Calculated properties

When the (110) surface of LaNb3O9 (space group C2/m) is calculated with r²SCAN+rVV10, the surface energy is 1.3 J/m2.

When the (10-11) surface of Sc4SbS3 (space group P63/mmc) is calculated with r²SCAN, the surface energy is 0.9 J/m2.

We ran r²SCAN on orthorhombic Ti5GeSi2 (110) (space group Cmcm) and found that its surface energy is 2.1 J/m2.

We ran r²SCAN on triclinic Na4Ge2Te5 (100) (space group P-1) and found that its surface energy is 0.2 J/m2.

We ran r²SCAN on the (102) surface of Co2P (space group Pnma) and found that its surface energy is 2.0 J/m2.

We ran r²SCAN+rVV10 on ilmenite-type NaNbO3 (0001) (space group R-3) and found that its surface energy is 0.6 J/m2.

We ran r²SCAN on rhombohedral BaCd(CO3)2 (11-26) (space group R-3) (remark: perhaps lowered by a distortion) and found that its surface energy is 0.5 J/m2.

When orthorhombic POBr3 (210) (space group Pnma) is calculated with r²SCAN+rVV10, the surface energy is 0.1 J/m2.

When orthorhombic MgSnN2 (120) is calculated with r²SCAN+rVV10, the surface energy is 1.9 J/m2.

We ran PBEsol on FeSi-type CrSi (100) (no spin) and found that its surface energy is 2.5 J/m2.

We ran r²SCAN+rVV10 on hexagonal TaAl5 (10-11) (space group P6322) and found that its surface energy is 1.6 J/m2.

We ran r²SCAN+rVV10 on tetragonal YPd5Al2 (100) (space group I4/mmm) and found that its surface energy is 1.9 J/m2.

When triclinic CeHf7O16 (010) (space group P1) is calculated with r²SCAN+rVV10 (remark: may be polar), the surface energy is 1.7 J/m2.

We ran r²SCAN on monoclinic Pr2CuSi2 (11-3) (space group C2/m) and found that its surface energy is 1.1 J/m2.

We ran r²SCAN on C15 ZrCo2 (331) and found that its surface energy is 2.3 J/m2.

When orthorhombic SrCuScS3 (011) (space group Cmcm) is calculated with r²SCAN, the surface energy is 0.6 J/m2.

We ran r²SCAN on δ-AuSn (21-30) (space group P63/mmc) and found that its surface energy is 0.7 J/m2.

We ran r²SCAN+rVV10 on rhombohedral LiSbTe2 (01-15) (space group R-3m) and found that its surface energy is 0.4 J/m2.

When orthorhombic Cu2MgSiSe4 (010) (space group Pmn21) is calculated with r²SCAN, the surface energy is 0.2 J/m2.

We ran r²SCAN on the (501) surface of Cu2MnTe3 (space group Imm2) and found that its surface energy is 0.2 J/m2.

We ran r²SCAN+rVV10 on tetragonal Ga2TeS2 (110) (space group I41md) and found that its surface energy is 0.7 J/m2.

We ran r²SCAN on the (112) surface of CdAsP (space group I212121) and found that its surface energy is 0.6 J/m2.

We ran r²SCAN on hexagonal TmPdZn (20-21) (space group P-62m) and found that its surface energy is 1.3 J/m2.

When orthorhombic Co9Ge4H2 (100) (space group Fmm2) is calculated with r²SCAN, the surface energy is 1.1 J/m2.